First-principles data

| Crystal | Space group | System | Functional | Remark | Result | observed |
|---|---|---|---|---|---|---|
| Sc-Pt-Ga compound Sc₃Pt₈Ga₁₉ | No. 194 | - | r2SCAN meta-GGA | - | density 9.93 g/cm³; energy above competing phases 14 meV/atom; cohesive energy 4.42 eV/atom; states at Fermi level 0.37 per eV per atom | - |
| BiCrMoO₆ (bismuth chromium molybdenum oxide) | No. 33 | gap: own, wavelength: 589, thickness: 500 | r2SCAN+U with independent particles and r2SCAN+U's gap, where absorption reaches 1 per μm | by direct transitions alone, 0.19 eV above the indirect gap | photon energy at which absorption reaches 1 per μm 1.95 eV | - |
| Nb₂Si₂P₅ | No. 160 | - | r2SCAN+D4 | the magnetic order is undecided | largest atomic moment 0.10 μB; magnetisation 0.03 T; size of the spin polarisation at Fermi level 62 % | - |
| LaGaN₂ (lanthanum gallium nitride) | No. 19 | - | r2SCAN meta-GGA | - | calculated band gap 2.52 eV | - |
| La₄Sc₃AlO₁₂ (lanthanum scandium aluminum oxide) | No. 14 | - | r2SCAN meta-GGA | - | static permittivity 29.2 | - |
| MgHg2Te3 | Imm2 | - | r2SCAN with the gap of HSE06, with independent particles | - | film's extinction coefficient k at 248 nm 1.04; film's refractive index n at 248 nm 2.41 | - |
| zincblende SiC | - | - | r2SCAN meta-GGA | - | energy of formation -0.29 eV/atom | formation enthalpy -66.9 kJ/mol (cubic, 298 K) |
| Li₃Se₄ (lithium selenide) | No. 2 | - | r2SCAN+rVV10 | - | calculated least direct gap 1.28 eV | - |
| MgGe₂As₂Se₂ | No. 166 | - | r2SCAN+rVV10 | - | net moment 0.00 μB/atom | - |
| Y2Te7 | Cmcm | - | rev-vdW-DF2 | - | calculated band gap 0.00 eV | - |
| HfN (hafnium nitride) | No. 194 | - | r2SCAN, for the best-conducting or the mean polarisation | above a zero of ε1 at 0.40 eV that is too damped to count | energy of the lowest plasmon for the best-conducting or the mean polarisation 3.31 eV | - |
| LiTi₆C₅O₂ | No. 166 | - | DFT (PBEsol) | - | resistivity at 300 K of a square wire 8 nm wide 34.7 μΩ cm | - |